First-principles data

monoclinic ZrO2 in P21/c, Cl on O's site next to Nb on Zr's site, charge -1, spin 1/2, on the O site with 3 Zr at a mean 2.09 Å, about C1 symmetry, nucleus: Zr with 7 O at 2.11 to 2.31 Å, 3.02 Å from the atom with the most spin; DD-PBE0 on HSE06 geometries (remark: hardly checked against measurements for such a metal; the isotropic part lacks core polarization); Zr-91 spin-dipolar hyperfine constant A_dip (A∥ = A_iso + 2A_dip) 1.89 MHz
monoclinic Ga2O3, Zr_Ga-Fe_Ga associate, charge +1, spin 5/2, on the Ga site with 6 O at a mean 2.00 Å and the Ga site with 6 O at a mean 2.00 Å, about C1 symmetry, nucleus: Zr with 6 O at 2.01 to 2.17 Å, part of the defect, 3.13 Å from the atom with the most spin; HSE06 (remark: hardly checked against measurements for such a metal; the isotropic part lacks core polarization); Zr-91 spin-dipolar hyperfine constant A_dip (A∥ = A_iso + 2A_dip) -0.22 MHz
ordered Hf0.5Zr0.5O2 in Pc, monoclinic, H_i-La_Zr associate, polar orthorhombic phase, Hf and Zr in alternate (001) planes, charge +1, spin 1/2, about C1 symmetry, nucleus: Zr with 7 O at 2.02 to 2.27 Å, 2.12 Å from the atom with the most spin; HSE06 (remark: a lower, rearranged state exists; the isotropic part lacks core polarization); Zr-91 spin-dipolar hyperfine constant A_dip (A∥ = A_iso + 2A_dip) -0.80 MHz
α-quartz SiO2 in P3221, As on Si's site next to Zr on Si's site, charge 0, spin 1/2, about C1 symmetry, nucleus: Zr with 5 O at 1.92 to 2.84 Å, part of the defect, 3.25 Å from the atom with the most spin; PBEsol on HSE06 geometries (remark: this charge is never the stable one; the isotropic part lacks core polarization); Zr-91 spin-dipolar hyperfine constant A_dip (A∥ = A_iso + 2A_dip) -0.28 MHz